Simulation summary

diffusion Monte Carlo on cohesion (with LDA's fixed nodes, against r²SCAN+rVV10) predicts that monoclinic (NH$_{4}$)$_{2}$(HSO$_{4}$)(H$_{2}$PO$_{4}$) (space group No. 4) has a correction by diffusion Monte Carlo to the cohesive energy of -0.04 eV per atom.
diffusion Monte Carlo on cohesion (with LDA's fixed nodes, against r²SCAN) gives triclinic NaLiB$_{2}$N$_{2}$H$_{10}$ (space group No. 2) a correction by diffusion Monte Carlo to the cohesive energy of 0.03 eV per atom.
diffusion Monte Carlo on cohesion (with LDA's fixed nodes, against r²SCAN) predicts that trigonal CaBeSbH (space group No. 156) has a correction by diffusion Monte Carlo to the cohesive energy of -0.21 eV per atom.
diffusion Monte Carlo on cohesion (with LDA's fixed nodes, against r²SCAN) gives triclinic Y$_{4}$Zr$_{3}$O$_{12}$ (space group No. 2) a correction by diffusion Monte Carlo to the cohesive energy of 0.12 eV per atom.
diffusion Monte Carlo on cohesion (with LDA's fixed nodes, against r²SCAN) gives monoclinic SbO(PO$_{4}$) (space group No. 15) a correction by diffusion Monte Carlo to the cohesive energy of 0.07 eV per atom.
diffusion Monte Carlo on cohesion (with LDA's fixed nodes, against r²SCAN+rVV10) predicts that orthorhombic NaCN$_{2}$H (space group No. 57) has a correction by diffusion Monte Carlo to the cohesive energy of -0.04 eV per atom.
diffusion Monte Carlo on cohesion (with LDA's fixed nodes, against r²SCAN+rVV10) gives monoclinic As$_{2}$TeSe$_{2}$ (space group No. 14) a correction by diffusion Monte Carlo to the cohesive energy of -0.18 eV per atom.
diffusion Monte Carlo on cohesion (with LDA's fixed nodes, against r²SCAN) predicts that rhombohedral Mg$_{2}$NCl (space group No. 166) has a correction by diffusion Monte Carlo to the cohesive energy of -0.09 eV per atom.
diffusion Monte Carlo on cohesion (with LDA's fixed nodes, against r²SCAN) gives CaMg2(PO4)2 (space group P-3) a correction by diffusion Monte Carlo to the cohesive energy of -0.01 eV per atom.
diffusion Monte Carlo on cohesion (with LDA's fixed nodes, against r²SCAN+rVV10) gives orthorhombic Si$_{2}$ON$_{2}$ (space group No. 36) a correction by diffusion Monte Carlo to the cohesive energy of -0.04 eV per atom.
diffusion Monte Carlo on cohesion (with LDA's fixed nodes, against r²SCAN) gives triclinic NaPO$_{3}$ (space group No. 2) a correction by diffusion Monte Carlo to the cohesive energy of -0.01 eV per atom.
diffusion Monte Carlo on cohesion (with LDA's fixed nodes, against r²SCAN) predicts that Sr4Al6O12Te (space group I-43m) has a correction by diffusion Monte Carlo to the cohesive energy of -0.03 eV per atom.